PBEsol predicts that beta-magnesium arsenide [P-3m1] (biaxially strained by -1% in the (10-10) plane) (remark: without LO-TO splitting) has a highest Γ-point phonon frequency of 288 cm⁻¹.
PBE gives Mg5Zn2O7 [C2/m] (remark: without LO-TO splitting) a highest Γ-point phonon frequency of 578 cm⁻¹.
PET-OMat-S (machine-learned potential) predicts that RuAl2 [I4/mmm] (at 15 GPa) (remark: without LO-TO splitting) has a highest Γ-point phonon frequency of 479 cm⁻¹.
PBE predicts that thallium chloride [Fm-3m] (under uniaxial strain of +0.75% in the [001] direction) (remark: without LO-TO splitting) has a highest Γ-point phonon frequency of 62 cm⁻¹. When unstrained TlCl (Pm-3m) is measured, the zone-centre TO phonon is 63 cm⁻¹ (infrared reflectivity oscillator fit).
r2SCAN predicts that ordered Cd0.75Hg0.25S [P3m1] (remark: without LO-TO splitting) has a highest Γ-point phonon frequency of 294 cm⁻¹.
SevenNet-0 (machine-learned potential) gives ZrCoNiSi2 [I-4m2] (remark: without LO-TO splitting) a highest Γ-point phonon frequency of 471 cm⁻¹.
WC predicts that HgZnTe2 [P3m1] (remark: without LO-TO splitting) has a highest Γ-point phonon frequency of 174 cm⁻¹.
LDA gives a two-dimensional crystal of gallium(II) sulfide (remark: without LO-TO splitting) a highest Γ-point phonon frequency of 375 cm⁻¹.
MACE-MPA-0 (machine-learned potential) predicts that NaLaSn2O6 [I-42m] (remark: without LO-TO splitting) has a highest Γ-point phonon frequency of 717 cm⁻¹.
PET-OMAD-S (machine-learned potential) gives 3R-CuRhO2 (remark: without LO-TO splitting) a highest Γ-point phonon frequency of 695 cm⁻¹.
PBE gives indium fluoride [R-3c] (remark: without LO-TO splitting) a highest Γ-point phonon frequency of 569 cm⁻¹.
PBEsol predicts that MgScSe2I [I-4m2] (remark: without LO-TO splitting) has a highest Γ-point phonon frequency of 295 cm⁻¹.